DFT results

| crystal | space group | system | lab value | method | remark | result |
|---|---|---|---|---|---|---|
| Al3Ti | I4/mmm | Al monovacancy, 4d Wyckoff site of Al, TiAl3 structure type, Pearson symbol tI8 | - | DFT (r2SCAN) | - | relaxation volume (256-site supercell) -2.1 Å³; distance from the vacant site to the nearest Al atom 2.67 Å |
| low-density a-InGaZnO4 model with ρ = 4.75 g·cm⁻³ | - | In atom (bonded to 5 O; 2.76 Å from the defect) at interstitial H (charge -1; as a hydroxyl; nearest metals In at 2.5 Å, Zn at 2.6 Å, In at 2.8 Å, Zn at 2.8 Å and Zn at 2.8 Å) | - | DFT (r2SCAN) | not checked against measurements; a learned potential made the glass; metals trap two of the electrons, and in HSE06 such forms are almost never as stable as charge +1; includes a lasting rearrangement of the glass; without the cell's charged background, about 0.2 eV higher per unit of positive charge; with the core hole its sign may differ | initial-state In 1s binding-energy shift (relative to its element's mean in the defect-free film) 0.79 eV; initial-state In 1s binding-energy shift (relative to the same atom without the defect) 0.28 eV |
| amorphous SiO2 with 4.1×10¹⁴ OH/cm² | - | reaction O-H* + Ru(EtCp)2 → O-Ru(EtCp)* + EtCpH (Ru(EtCp)2 = bis(ethylcyclopentadienyl)ruthenium) at a full inhibitor layer of butanoic acid (bound by nPrCOOH + OH* → C4H7O2* + H2O; 3.4 per nm²), 1.45 nm² supercell, gas pressure 10 Pa | - | transition-state theory on optB88-vdW//r²SCAN+rVV10 | not checked against measurements; a higher saddle may lie on the way; one patch of a glass that a learned potential made; the slab has a lower form; with estimated vibrations | Arrhenius activation energy of the reaction from the adsorbed state (250 °C) 3.93 eV; log10 of the rate constant of the reaction from the adsorbed state in s⁻¹ (250 °C) -26.8; log10 of the reverse rate constant in s⁻¹ (250 °C) -0.7; log10 of the reaction probability per collision (250 °C) -34.9 |
| otherwise H-saturated Si(110) | - | reaction SiH3Cl(g) → SiH2Cl* + H* (dissociative adsorption) at two bonded surface atoms (bare Si and bare Si), cell cross-section 1.25 nm² parallel to the surface | - | rev-vdW-DF2//r²SCAN+rVV10 | r2SCAN+rVV10 missed its lab check on barriers | activation barrier (from the adsorbed state) 0.24 eV; transition-state energy (relative to the separated reactants) -0.17 eV; reverse barrier 2.03 eV; overall barrier (largest rise from any state to a later one) 0.24 eV |
| D022 TaNi3 | I4/mmm | r2SCAN lattice parameters and atomic positions | - | DFT (r2SCAN) | - | mean Fermi velocity 5.13 ×10⁵ m/s |
| a-Al2O3 with OH coverage of 7.2 nm⁻² | - | surface Al atom (bonded to 5 O; 2.0 Å below the adsorbate-free surface's top heavy atom) beside reacted Ta(NMe2)5 (turned into C10H31N5Ta (with H from the slab, on O)), surface coverage 0.45 nm⁻² | - | PBEsol ΔSCF on r²SCAN+rVV10 geometries | its lab check passed, but had no case like this; one small patch, and a learned potential made the glass; the surface is metastable, as it has a lower form; its calibration, in a metal, may not carry over; other products may be lower | core-level Al 2p3/2 binding energy (from the vacuum level of the adsorbate-free surface, calibrated to one measured line) 79.34 eV |
| m-HfO2 | - | H interstitial neighboring the H interstitial, defect charge 0, C1 point symmetry | - | DFT (r2SCAN) | - | bond length H-H (at the defect) 0.742 Å; net spin moment 0 μB |
| N at the (11-24)[1-100] symmetric tilt grain boundary in hcp Ru | - | one solute atom per 0.65 nm² | - | RPBE | only its sign in r2SCAN was checked against measurements | Rice-Wang change in the work of separation per solute atom (negative if embrittling) (solute at its most stable site on either fracture surface) -1.09 eV |
| β-Si3N4 | - | substitutional P impurity at the Si site neighboring a substitutional O impurity at the N site, charge -1, spin 1/2, on the N site with 3 Si at a mean 1.73 Å, about C1 symmetry, nucleus: Si with 4 N at 1.73 to 1.75 Å, 2.88 Å from the atom with the most spin | - | hybrid DFT (HSE06) | this charge is never the stable one; the isotropic part lacks core polarization | principal ²⁹Si hyperfine value (smallest in size) -26.8 MHz; principal ²⁹Si hyperfine value (middle in size) -27.4 MHz; principal ²⁹Si hyperfine value (largest in size) -33.3 MHz |
| Cu3Pt | Pm-3m | 1/2[1-10](111) slip, interlayer distance across the slip plane: 2.13 Å | - | RPBE on r²SCAN geometries | not checked against measurements | unstable stacking fault energy (also relaxed sideways) 252 mJ/m² |
| first transition state in the aqueous cleavage of the Si-O bond of Si(OH)3-OAs(OH)2 (a cluster model of arsenic-doped oxide) by HF | - | 3 further explicit waters, etchant at 1 mol/L, associative path; at this point: Si-F forms | - | ωB97M-V/SMD//B3LYP-D4 | - | Si-O Wiberg bond order (bond to the leaving group) 0.69; intrinsic atomic orbital charge on the central Si 1.89 e; intrinsic atomic orbital charge on the leaving O -0.96 e; Si-F Wiberg bond order (forming bond) 0.22 |
| bare W(110) surface | - | reaction Hhfac → hfac* + H* (by O-H scission; Hhfac = hexafluoroacetylacetone (enol)), cell footprint 1.13 nm² | - | rev-vdW-DF2//r²SCAN+rVV10 | not checked against measurements | reaction energy (from the separated reactants to the adsorbed products, with the surface annealed) -4.47 eV |
| SiHOC(CH3)(CHC(CH3)(O))* → acac* + SiH* on Cu(111) | - | acac: acetylacetonate | - | optB88-vdW//rev-vdW-DF2 | the same calculation in rev-vdW-DF2 missed its lab check | activation barrier from the adsorbed reactant 0.79 eV |
| 4H-SiC | - | C self-interstitial neighboring a substitutional B impurity at the Si site, 4H polytype, charge +1, Cs symmetry, local vibrational mode: the 3rd highest of 5 | - | DFT (r2SCAN) | - | harmonic wavenumber 1064 cm-1; harmonic wavenumber (¹⁰B in place of ¹¹B at the defect's B) 1091 cm-1 |
| reaction MnCl(CO)3(g) + e⁻ → Mn(CO)3⁺(g) + Cl(g) + 2e⁻ | - | - | - | B2GP-PLYP-D3(BJ)//ωB97X-D3(BJ) | not checked against measurements | thermochemical threshold energy at 0 K 11.41 eV |
| amorphous In-Zn-O with In:Zn = 1:3 | - | O atom (bonded to 2 In and 2 Zn at 2.08 to 2.12 Å), defect-free, melt-quenched sample 2 | - | LAK on r²SCAN geometries | such values missed their lab check; a learned potential made the glass | quadrupole coupling C_Q of ¹⁷O 3.22 MHz |
| bare GaN(10-10) | - | C atom (in CH3; bonded to 3 H, and to Ga of the surface) of reacted SiMe3(NMe2) (split into C4H12NSi (on Ga and N) and CH3 (on Ga)), coverage 1.01 per nm² | - | HSE06 ΔSCF on r²SCAN+rVV10 geometries | its lab check passed, but had no case like this; other products may be lower | core-level C 1s binding energy (from the vacuum level of the adsorbate-free surface, calibrated to one measured line) 288.57 eV |
| MoCp(CO)2(NO) adsorbed on Mo(110) precovered with 11.4 O per nm² | - | 1.75 nm² cell | - | RPBE//rev-vdW-DF2 | the same calculation in rev-vdW-DF2 missed its lab check on clean surfaces; the layer rearranges into a higher form than its reference, and a lower one may exist; an adsorbed state may be short-lived; it may split as it lands; the layer has a lower arrangement that the search missed | change in adsorption energy from the clean surface (positive if weaker) 3.42 eV |
| amorphous multicomponent oxide with In, Ga and Zn cations in a mole ratio of 10:1:1 | - | O atom (bonded to 3 In at 2.00 to 2.18 Å), defect-free, melt-quenched sample 1 | - | LAK on r²SCAN geometries | such values missed their lab check; a learned potential made the glass | quadrupole coupling C_Q of ¹⁷O 3.46 MHz |
| the gas-phase dissociation GeCp2 → GeCp + Cp | - | - | - | B2GP-PLYP-D3(BJ)//ωB97X-D3(BJ) | not checked against measurements | bond dissociation energy at 0 K 2.89 eV |
| reaction IrH(PF3)4(g) + 1/2 N2H4(g) → Ir(s) + 4 PF3(g) + NH3(g) | - | - | - | rev-vdW-DF2 | this method missed its lab check, putting depositions too far uphill | electronic reaction energy 1.05 eV; reaction free energy with each gas at 1 bar (200 °C) -1.82 eV; reaction free energy with each gas at 1 bar (300 °C) -2.37 eV; reaction free energy with each gas at 1 bar (400 °C) -2.91 eV |
| alpha-ThSi2-type LaSi2 | - | - | a = 4.28 Å (ThSi2 type) | DFT (r2SCAN) | - | lattice constant a 4.3764 Å; lattice constant c 13.6957 Å |
| Ir-for-Ta substitution in amorphous Ta40W35Si25 | - | arithmetic mean over sites | - | PBEsol on r²SCAN geometries | not checked against measurements; a learned potential made the glass; only 2 sites gave a value | substitution energy (against bulk Ir and bulk Ta) -0.18 eV |
| monoclinic ZrO2 | P2_1/c | substitutional Si impurity at the Zr site neighboring a substitutional Nb impurity at the Zr site, charge -1, C1 symmetry, local vibrational mode: the highest of 2, mainly a stretch of O-Si | - | DFT (r2SCAN) | its lab check passed, but had no case like this | harmonic wavenumber 943 cm-1; harmonic wavenumber (³⁰Si in place of ²⁸Si at the defect's Si) 938 cm-1; harmonic wavenumber (¹⁸O in place of ¹⁶O at an O 1.64 Å from the defect's Si) 905 cm-1 |